Calculated properties

| Crystal | Symmetry | Case | Theory | Remark | Result |
|---|---|---|---|---|---|
| amorphous InGaZnO4 | - | reaction Zn-O + NH3 → Zn-NH2 + H-O of one molecule with one Zn-O bond, at one 1.97 Å bond picked for a low transition state, with the attacked Zn bonded to 5 O, and the leaving O to 2 Zn, 1 Ga and 1 In at angles of 91°, 104° and 148° to the bond | rev-vdW-DF2 on r2SCAN+rVV10 geometries | not checked against measurements; a learned potential made the glass; other bonds change too; the search is unsure in glasses with a metal; includes a lasting rearrangement of the glass | energy of the molecule beside the bond before it reacts (relative to the free gas and the empty glass) -0.54 eV |
| wurtzite GaN | No. 186 | interstitial Rh atom, charge +1, spin 1, about C3v symmetry, nucleus: Ga with 4 N at 1.84 to 2.13 Å and 1 Rh at 2.30 Å, 2.3 Å from the atom with the most spin, mean of 3 alike | DD-PBE0 on HSE06 geometries | the isotropic part lacks core polarization | isotropic ⁶⁹Ga hyperfine coupling a -36.0 MHz; axial ⁶⁹Ga hyperfine coupling b (A∥ = a + 2b) 1.38 MHz |
| CdTe | No. 216 | in tension along [210], other stresses relaxed | r2SCAN | - | volume change (at 1% tensile strain) 0.2 %; volume change (at 2.5% tensile strain) 0.6 %; volume change (at 5% tensile strain) 1.2 %; volume change (at 7.5% tensile strain) 1.8 %; volume change (at 10% tensile strain) 2.2 %; volume change (at 12.5% tensile strain) 2.6 % |
| MoP | P-6m2 | Nb on Mo's site | PBEsol on r2SCAN geometries | not checked against measurements | solution energy (against bulk Nb and bulk Mo) -0.56 eV |